Calculated properties

AuScSe2 in P3m1 (+2.4% biaxial strain in the (11-20) plane, other dimensions held) was studied in PBEsol, where its energy relative to the unstrained cell equals 5.505 meV/atom and its mean in-plane stress, positive in tension equals 1.497 GPa. Within GFN1-xTB (tight binding), rhombohedral Si2GeSn in R3m, rhombohedral (+0.5% strain applied along the [0001] axis) is found to have an energy relative to the unstrained cell of 0.220 meV/atom and a uniaxial stress, positive in tension of 0.561 GPa. trigonal SnSi5 in P3m1, trigonal (-2.4% biaxial strain parallel to (0001)) was studied in TPSS, where its energy relative to the unstrained cell equals 14.49 meV/atom and its mean in-plane stress, positive in tension equals -4.111 GPa. Within PET-OMat-S (machine-learned potential), hexagonal copper germanide in P-6m2, hexagonal (+1.5% biaxial strain parallel to (0001)) is found to have an energy relative to the unstrained cell of 3.194 meV/atom and a mean in-plane stress, positive in tension of 2.318 GPa. rhombohedral GaAlP2 in R3m, rhombohedral (-0.75% biaxial strain parallel to (11-20)) was studied in LDA, where its energy relative to the unstrained cell equals 1.381 meV/atom and its mean in-plane stress, positive in tension equals -1.415 GPa. Within RPBE, a 2D form of MgPbO2 (ε_biax = +3% in plane) is found to have an energy relative to the unstrained cell of 17.51 meV/atom and a mean in-plane stress, positive in tension of 2.203 N/m. trigonal Cd6S3SeTe2 in P3m1, trigonal ((11-20) plane strained biaxially by +3%, remaining dimensions unchanged) was studied in Stillinger-Weber (force field), where its energy relative to the unstrained cell equals 18.98 meV/atom and its mean in-plane stress, positive in tension equals 3.412 GPa. Within PET-OMAD-S+D3(BJ) (machine-learned potential), monoclinic Mo4Se4TeS3 in Cm, monoclinic (+3% strain applied along the [100] axis) is found to have an energy relative to the unstrained cell of 3.588 meV/atom and a uniaxial stress, positive in tension of 1.895 GPa.